First-principles data

## orthorhombic CuIr2Mg3 [Cmmm], 193Ir Mössbauer resonance
DFT (r2SCAN) results
ΔEQ(Ir): -0.74 mm/s
electric field gradient Vzz at Ir: -4.78 ×10²¹ V/m²
EFG asymmetry (Ir): 0.24

## tetragonal Au2Pd5Ta [I4/mmm], 197Au Mössbauer resonance
DFT (r2SCAN) results
ΔEQ(Au): 0.19 mm/s
electric field gradient Vzz at Au: 1.75 ×10²¹ V/m²
EFG asymmetry (Au): 0.00

## monoclinic Au2Pd4La3 [C2/m], 197Au Mössbauer resonance
DFT (r2SCAN) results
ΔEQ(Au): 2.48 mm/s
electric field gradient Vzz at Au: 21.7 ×10²¹ V/m²
EFG asymmetry (Au): 0.69

## Sc3Zr3IrTe2 [P-62m], 193Ir Mössbauer spectrum
DFT (r2SCAN) results
ΔEQ(Ir): 4.43 mm/s
electric field gradient Vzz at Ir: 28.8 ×10²¹ V/m²
EFG asymmetry (Ir): 0.00